Computed values

We ran DFT (PBEsol) on Cu₂AgZn (Pm) (remark: doubtful) and found that its mean magnitude of the group velocity on the Fermi surface is 9.998 10⁵ m/s.
When Cd2AgZn (Pm) is calculated with DFT (PBEsol) (remark: doubtful), the mean magnitude of the group velocity on the Fermi surface is 11.23 10⁵ m/s.
We ran DFT (r2SCAN) on Sc₂InTe (R3m) (remark: doubtful) and found that its mean magnitude of the group velocity on the Fermi surface is 2.798 10⁵ m/s.
We ran DFT (PBEsol) on NiAs-type TiSe (P63/mmc) (-2% biaxial strain in the (11-20) plane) (remark: doubtful) and found that its mean magnitude of the group velocity on the Fermi surface is 2.483 10⁵ m/s.
When TiNb₂Co (Imm2) (lattice parameters set to TiMo₂Co values) is calculated with hybrid DFT (HSE06), the mean magnitude of the group velocity on the Fermi surface is 3.471 10⁵ m/s.
When Ni2CuGa (P4/mmm) (on the lattice of Pt2CuGa) is calculated with AM05 (remark: doubtful), the mean magnitude of the group velocity on the Fermi surface is 3.222 10⁵ m/s.
We ran LAK on MgY₂Rh (P4/mmm) (remark: doubtful) and found that its mean magnitude of the group velocity on the Fermi surface is 3.972 10⁵ m/s.
We ran AM05 on Heusler ZrAu₂In (Fm-3m) (remark: doubtful) and found that its mean magnitude of the group velocity on the Fermi surface is 7.048 10⁵ m/s.
We ran hybrid DFT (HSE06) on MgCdZn2 (I4/mmm) (remark: doubtful) and found that its mean magnitude of the group velocity on the Fermi surface is 13.25 10⁵ m/s.
When YZrInGa (P4mm) (lattice parameters set to ScZrInGa values) is calculated with AM05+SOC (remark: doubtful), the mean magnitude of the group velocity on the Fermi surface is 2.951 10⁵ m/s.
When Ta₃Ga (P4/mmm) is calculated with WC (remark: doubtful), the mean magnitude of the group velocity on the Fermi surface is 4.122 10⁵ m/s.
When Ta₂ZnAl (I4/mmm) (lattice parameters set to Ta₂AuAl values) is calculated with SOGGA (remark: doubtful), the mean magnitude of the group velocity on the Fermi surface is 5.327 10⁵ m/s, the bare c-axis plasma frequency ωp,c is 4.277 eV and the bulk resistivity × MFP, c direction is 15.61 10⁻¹⁶ Ω m².
When Cu3Au-type VPt₃ (-1% uniaxial strain parallel to [111]) is calculated with MN15-L (remark: doubtful), the mean magnitude of the group velocity on the Fermi surface is 2.937 10⁵ m/s.
We ran HISS on NiAs-type scandium monotelluride (P6₃/mmc) ((11-20) biaxial strain, ε = -1%) (remark: doubtful) and found that its mean magnitude of the group velocity on the Fermi surface is 5.072 10⁵ m/s.
We ran DFT (r2SCAN) on D022 VNi3 (I4/mmm) and found that its mean magnitude of the group velocity on the Fermi surface is 2.907 10⁵ m/s, its orientationally averaged unscreened plasma frequency is 3.913 eV, its in-plane Drude plasma frequency is 3.898 eV, its bare c-axis plasma frequency ωp,c is 3.943 eV, its direction-averaged resistivity scaling figure of merit (ρ0λ) is 12.08 10⁻¹⁶ Ω m² and its (ρλ)_ab is 12.49 10⁻¹⁶ Ω m².
When ZrTiAu (I4mm) is calculated with DFT-LDA, the mean magnitude of the group velocity on the Fermi surface is 3.285 10⁵ m/s.
When ScAgZnAl (F-43m) (+3% biaxial strain in the (001) plane) is calculated with DFT-LDA, the mean magnitude of the group velocity on the Fermi surface is 7.288 10⁵ m/s, the elastic strain energy is 8.067 meV/atom and the mean biaxial stress (tension positive) is 3.018 GPa.
When TaPd₂ (Immm) ((001) biaxial strain, ε = +3.6%) is calculated with hybrid DFT (HSE06), the mean magnitude of the group velocity on the Fermi surface is 5.694 10⁵ m/s, the elastic strain energy is 43.09 meV/atom and the mean biaxial stress (tension positive) is 11.84 GPa.
When Pd2In (R3m) is calculated with DFT (PBEsol) (remark: doubtful), the mean magnitude of the group velocity on the Fermi surface is 6.216 10⁵ m/s.
When Sc₂ZrMg (Pmmm) is calculated with DFT-LDA, the mean magnitude of the group velocity on the Fermi surface is 2.243 10⁵ m/s.
When AgGa₃ (P4/mmm) is calculated with DFT (r2SCAN) (remark: doubtful), the mean magnitude of the group velocity on the Fermi surface is 10.62 10⁵ m/s.
We ran hybrid DFT (HSE06) on Zr₂PdGa (P4/mmm) (remark: doubtful) and found that its mean magnitude of the group velocity on the Fermi surface is 3.833 10⁵ m/s.
We ran PBEsol+SOC on SrZrPd₂ (P4/mmm) ((001) in-plane biaxial strain of -1.5%, no out-of-plane cell relaxation) (remark: doubtful) and found that its mean magnitude of the group velocity on the Fermi surface is 3.996 10⁵ m/s.
When AgAuSn₂ (P4/mmm) is calculated with WC (remark: doubtful), the mean magnitude of the group velocity on the Fermi surface is 8.689 10⁵ m/s.
We ran optB88-vdW on NbZn (P2₁/m) (lattice parameters set to MoZn values) (remark: doubtful) and found that its mean magnitude of the group velocity on the Fermi surface is 3.723 10⁵ m/s.
We ran DFT-LDA on La2RuPd (P4/mmm) (remark: doubtful) and found that its mean magnitude of the group velocity on the Fermi surface is 3.946 10⁵ m/s.
We ran BLYP on IrPt₃ (Pm-3m) (lattice parameters set to IrRh₃ values) (remark: doubtful) and found that its mean magnitude of the group velocity on the Fermi surface is 3.947 10⁵ m/s.
We ran DFT-LDA on RuPt₃ (Pmmm) (remark: doubtful) and found that its mean magnitude of the group velocity on the Fermi surface is 3.516 10⁵ m/s.
When PdNi₂Sn (P4/mmm) is calculated with DFT-LDA, the mean magnitude of the group velocity on the Fermi surface is 1.765 10⁵ m/s.
We ran hybrid DFT (HSE06) on WMoAl₂ (Pmmm) (remark: doubtful) and found that its mean magnitude of the group velocity on the Fermi surface is 9.424 10⁵ m/s.
When Au3Al (P4/mmm) is calculated with vdW-DF-cx (remark: doubtful), the mean magnitude of the group velocity on the Fermi surface is 10.57 10⁵ m/s.
We ran LAK on Ru₂InSn (P4/mmm) (remark: doubtful) and found that its mean magnitude of the group velocity on the Fermi surface is 6.996 10⁵ m/s.